DFT results

- ordered Ga0.75Al0.25P0.75As0.25 (No. 8), +2% isotropic strain within the (001) plane: DFT-PBE longest distance from P to its first shell of neighbours 2.426 Å, strain normal to the (001) plane -1.352 %
- BaPbPI (No. 25), under 0.5 GPa: DFT-PBE longest distance from P to its first shell of neighbours 3.080 Å, change in volume -3.192 %
- In4GaP5 (Imm2), -2.4% uniaxial strain along [001]: DFT (r2SCAN) longest distance from P to its first shell of neighbours 2.553 Å, mean transverse strain 0.849 %
- Ga8P7Sb (Cm), +3% uniaxial strain along [010]: DFT-PBE longest distance from P to its first shell of neighbours 2.451 Å, mean transverse strain -0.609 %
- low-cristobalite GaPO4, [010] axis strained uniaxially by -0.8%: DFT-PBEsol longest distance from P to its first shell of neighbours 1.543 Å, mean transverse strain 0.174 %
- InSbPAs (Pmm2): DFT-PBEsol longest distance from P to its first shell of neighbours 2.986 Å
- Au4PbGeP4 (No. 38), +0.75% isotropic strain within the (010) plane: DFT-PBE longest distance from P to its first shell of neighbours 2.382 Å, strain normal to the (010) plane -0.508 %
- TaNb2P3 (No. 44): DFT-PBEsol longest distance from P to its first shell of neighbours 2.525 Å
- ordered Pt5Ga0.5Al0.5P (No. 47), [100] axis strained uniaxially by +3%: DFT-PBEsol longest distance from P to its first shell of neighbours 2.478 Å, mean transverse strain -1.096 %
- Al2GaP3 (No. 9), +1.5% isotropic strain within the (001) plane: DFT-PBEsol longest distance from P to its first shell of neighbours 2.391 Å, strain normal to the (001) plane -0.779 %
- ordered W0.5Mo0.5PI (No. 26), -3% isotropic strain within the (010) plane: r²SCAN+D3(BJ) longest distance from P to its first shell of neighbours 2.736 Å, strain normal to the (010) plane 1.142 %
- In3P2As (No. 8), -3% isotropic strain within the (001) plane: DFT-PBEsol longest distance from P to its first shell of neighbours 2.560 Å, strain normal to the (001) plane 2.292 %
- Al12Sb3PAs8 (No. 8), +1.5% isotropic strain within the (001) plane: DFT-PBE longest distance from P to its first shell of neighbours 2.467 Å, strain normal to the (001) plane -1.144 %
- Cd2Zr2P3Cl3 (No. 12), [001] axis strained uniaxially by +2%: PBE+D3(BJ) longest distance from P to its first shell of neighbours 2.700 Å, mean transverse strain -0.866 %
- Cu2SnP2Cl2 (Fmm2), +2.4% uniaxial strain along [001]: PBE+D3(BJ) longest distance from P to its first shell of neighbours 2.244 Å, mean transverse strain -0.502 %
- Ga3Al3N2P4 (Cm), +1.6% biaxial strain in the (010) plane: DFT (LDA) longest distance from P to its first shell of neighbours 2.465 Å, strain normal to the (010) plane -1.000 %
- Ga2NP (No. 8), [001] axis strained uniaxially by +0.5%: DFT-PBEsol longest distance from P to its first shell of neighbours 2.357 Å, mean transverse strain -0.119 %
- In2GaAlAs3P (Cm), -1.2% biaxial strain in the (001) plane: DFT-PBEsol longest distance from P to its first shell of neighbours 2.538 Å, strain normal to the (001) plane 1.039 %
- ordered GaP0.5As0.5 (No. 6), +2.4% isotropic strain within the (010) plane: DFT (LDA) longest distance from P to its first shell of neighbours 2.418 Å, strain normal to the (010) plane -1.176 %
- InGa3P4 (Cm), +1.2% biaxial strain in the (100) plane: DFT-PBEsol longest distance from P to its first shell of neighbours 2.534 Å, strain normal to the (100) plane -0.578 %
- ordered NbAs0.5P1.5 (No. 8), [001] axis strained uniaxially by -1.5%: DFT-PBE longest distance from P to its first shell of neighbours 2.988 Å, mean transverse strain 0.348 %
- ordered W0.2Mo0.8As0.8P0.2 (No. 8), +0.8% isotropic strain within the (001) plane: DFT-PBEsol longest distance from P to its first shell of neighbours 2.485 Å, strain normal to the (001) plane -0.594 %
- MnPS3 (No. 12), -1% isotropic strain within the (001) plane: rev-vdW-DF2 longest distance from P to its first shell of neighbours 2.215 Å, strain normal to the (001) plane 0.399 %
- Ge2SbPO (Cm), -0.75% biaxial strain in the (100) plane: DFT-PBEsol longest distance from P to its first shell of neighbours 2.372 Å, strain normal to the (100) plane 0.399 %